Within r²SCAN-D4//ωB97X-D3(BJ), gaseous W(CO)2(NH3)⁻ (doublet, anion of: amminedicarbonyltungsten) is found to have an electronic energy of the quartet relative to the doublet of 0.17 eV. Within rev-vdW-DF2//r²SCAN+rVV10, the etch step *Al + *F → AlF(g) (the Al is an adatom, and takes F from the terrace) on NiAl(110) with 1.1 fluorine atoms per square nanometre on the terrace (A = 0.92 nm² per surface cell) (remark: not checked against measurements; another form of the site takes a further ligand with no barrier) is found to have a barrier height of 0.03 eV, a reverse activation energy from the adsorbed products of 1.31 eV and a highest overall barrier between any state and a later state, with the desorption step counted of 2.14 eV. Within r²SCAN + spin-orbit coupling, Ag5Ba (P6/mmm) (remark: not checked against measurements) is found to have an aa component of the squared intraband plasma frequency, (ħω_p,aa)² of 14.4 eV² and a c-axis Drude plasma energy squared of 47.6 eV². Within HSE06 on r²SCAN geometries, a Zn atom (bonded to 4 O; 3.08 Å from the defect) at an O vacancy holding one H (charge -1; as H on metal; the missing O was bonded to 1 In and 3 Zn; nearest metals Zn at 1.5 Å, Zn at 1.8 Å, In at 2.0 Å, Zn at 2.5 Å and Zn at 3.1 Å) in amorphous oxide of In and Zn in the atomic ratio 1:3 (remark: such values missed their lab check; a learned potential made the glass; it may ionize in a larger cell; metals trap two of the electrons, and in HSE06 such forms are almost never as stable as charge +1) is found to have a C_Q (e²qQ/h) of ⁶⁷Zn of 15.7 MHz. the aqueous cleavage of the Si-O bond of Si(CH3)3-OSi(OH)3 (a cluster model of a silylated oxide or low-k film) by water (helped by NH3) (3 further explicit waters, etchant at 1 mol/L, direct path with no adduct) was studied in ωB97M-V/C-PCM//B3LYP-D4 (remark: this method missed its lab check), where its Gibbs free energy barrier at 25 °C (largest rise from the reactants or any preceding minimum) equals 100.9 kJ/mol and its log10(k_Eyring/s⁻¹) per bond at 25 °C with 1 mol/L etchant equals -4.9. a single Mo adatom on a single pseudomorphic layer of Rh on Cu(111) was studied in r²SCAN+rVV10 (remark: not checked against measurements; the program warned about an electronic state; the slab's magnetism may be an artefact; the added element's arrangement is assumed), where its ΔE_hop, easy direction equals 0.297 eV. H2 adsorbed on N-bound MoF5 fragment from the reaction of MoF6 with surface N-H (byproduct HF) on amorphous Si3N4 having 4.3 NH2 and 4.3 NH per nm² (slab cell with a surface area of 1.16 nm²) was studied in transition-state theory on optB88-vdW//r²SCAN+rVV10 (remark: not checked against measurements; one patch of a glass that a learned potential made; the precursor's own reaction is doubtful; the slab has a lower form), where its Arrhenius activation energy of molecular desorption at 250 °C equals 0.02 eV, its log10 k_des (k_des in s⁻¹) for desorption of the intact molecule at 150 °C equals 12.3, its log10 k_des (k_des in s⁻¹) for desorption of the intact molecule at 250 °C equals 12.4, its log10 k_des (k_des in s⁻¹) for desorption of the intact molecule at 350 °C equals 12.4 and its log10 k_des (k_des in s⁻¹) for desorption of the intact molecule at 450 °C equals 12.4. The reaction AsH3(g) → AsH2* + H* (dissociative adsorption) at the two atoms of one dimer (bare Ge and bare Ge) on clean Ge(001)-(2×1) surface, εxx = εyy = −1.5% (lateral cell area of 2.48 nm²) was studied in HSE06-D3(BJ)//r²SCAN+rVV10 (remark: not checked against measurements), where its adsorption energy of the reactant before it reacts (negative values mean binding) equals -0.99 eV and its E(product) − E(separated reactants) equals -1.83 eV. the gas-phase DEA pathway from Pt(CO)2(PF3) to the fragment anion PF3⁻ and its neutral counterpart Pt(CO)2 was studied in B2GP-PLYP-D3(BJ)//ωB97X-D3(BJ) (remark: not checked against measurements), where its thermochemical onset at 0 K equals 1.43 eV. Within ωB97M-V//ωB97X-D3(BJ), the gas-phase ion-pair formation e⁻ + SiHMe2Cl → SiMe2Cl⁺ + H⁻ + e⁻ (remark: not checked against measurements) is found to have a thermochemical onset at 0 K of 9.81 eV. Within DFT (r2SCAN), an O atom (bonded to 3 In; to 3 In and 1 Zn without the defect; 2.70 Å from the defect) at an O vacancy (charge +2; the missing O was bonded to 3 In and 1 Zn; nearest metals In at 2.2 Å, In at 2.4 Å, In at 2.8 Å, In at 3.3 Å and Zn at 3.5 Å) in amorphous InGaZnO4 of low density (5.53 g/cm³) (remark: not checked against measurements; a learned potential made the glass; includes a lasting rearrangement of the glass; without the cell's charged background, about 0.2 eV higher per unit of positive charge; with the core hole its sign may differ) is found to have an initial-state contribution to the O 1s binding energy shift from the average over O atoms in the defect-free film of -0.27 eV and an initial-state O 1s core-level binding energy shift relative to the same atom in the defect-free structure of -0.52 eV. bulk GaN (P63mc) in which tellurium occupies 2.78% of the nitrogen positions (impurity density 1.2×10²¹ cm⁻³) (neutral dopants in a periodic supercell, undoped r2SCAN lattice parameters, without SOC) was studied in HSE06 on r²SCAN geometries (remark: this method missed its lab check), where its shift of the absorption onset to higher energy on filling the rigid bands of the undoped host with as many electrons equals 1.528 eV, its optical effective mass m*_opt from rigidly filling the undoped host's conduction band with as many electrons equals 0.446 mₑ and its unscreened plasma energy of the undoped host in the rigid-band approximation at the same electron concentration equals 1.94 eV. SiMe3Cl adsorbed on Mo(110), with half a layer of O in threefold hollows (2×1) (coverage 0.89 per nm², reacted: split into SiC3H9 (on O) and Cl (on Mo), 1 Si-Cl bond opened) was studied in rev-vdW-DF2 (remark: not checked against measurements; other products may be lower), where its reactive adsorption energy from the gas (negative if exothermic) equals -1.79 eV. an isolated neutral Si–Cl atom pair (zero of energy at infinitely separated atoms, lowest electronic state obtained) was studied in scalar-relativistic CCSD(T) (remark: not checked against measurements), where its pair interaction energy at an interatomic distance of 0.4 Å equals 1151.9 eV, its pair interaction energy at an interatomic distance of 0.45 Å equals 836.2 eV, its pair interaction energy at an interatomic distance of 0.5 Å equals 617.3 eV, its pair interaction energy at an interatomic distance of 0.6 Å equals 358.3 eV, its pair interaction energy at an interatomic distance of 0.7 Å equals 224.4 eV and its pair interaction energy at an interatomic distance of 0.8 Å equals 149.0 eV. Within r²SCAN+rVV10, the band of the O-C stretch of CH3 bonded to O (mixed with the skeletal bend at Hf bonded to five O; the 3rd highest in wavenumber of 3 such; one mode per cell) at the reacting site after the step O-H* + Hf(OMe)4 → O-Hf(OMe)3* + MeOH on α-cristobalite SiO2(101) slab bearing 4.9 single silanols (≡Si-OH) per square nanometer of surface (A_cell = 1.6 nm²) (remark: such values missed their lab check in r2SCAN+rVV10; the product may have lower forms) is found to have a harmonic frequency of 1062 cm^-1 and a harmonic frequency of the deuterated isotopologue (D replacing H) of 1045 cm^-1. The reaction RuO4 → RuO4* (between the inhibitors) at a full inhibitor layer of CF3COOH (bound by CF3COOH → C2O2F3* + ½ H2; 6.3 per nm²), less one molecule per cell, on clean Ru(0001) (slab cell with a surface area of 1.57 nm²) was studied in r²SCAN+rVV10 (remark: not checked against measurements; the inhibitors move aside, over an unknown barrier), where its final-state energy with products adsorbed, relative to reactants at infinite separation equals -4.55 eV.